Simulation summary

Calculations on a perovskite cell of 8 SrHfO<sub>3</sub> units with 1 of its hafnium atoms replaced by carbon (zero-stress geometry, space group P1, pseudocubic axes labelled so that a ≤ b ≤ c) with GGA-PBEsol (remark: not checked against measurements; includes local shifts around the defects) yield a mean polar displacement of Hf along a of 0.034 Å, a mean polar displacement of Hf along b of 0.027 Å, a mean polar displacement of Hf along c of 0.052 Å and an ionic polarization from formal charges of 23.9 μC/cm². Calculations on a perovskite (SrHfO<sub>3</sub>)_8 cell with Bi occupying 1 and Li occupying 1 of the Sr positions (cell relaxed to zero stress, most favorable configuration found, in space group Pm, pseudocubic coordinate system with a ≤ b ≤ c) with DFT-LDA (remark: not checked against measurements; includes local shifts around the defects) yield a mean polar displacement of Hf along a of 0.048 Å, a mean polar displacement of Hf along b of 0.037 Å and a mean polar displacement of Hf along c of 0.000 Å. Calculations on SrHfO<sub>3</sub> (perovskite, 8 f.u.) with W-for-Hf substitution (×1) and Sr vacancy (×1) (lowest-energy configuration found, zero stress, space group P1, pseudocubic axes with a ≤ b ≤ c) with DFT-LDA (remark: not checked against measurements; includes local shifts around the defects) yield a mean polar displacement of Hf along a of 0.012 Å, a mean polar displacement of Hf along b of 0.010 Å and a mean polar displacement of Hf along c of 0.034 Å.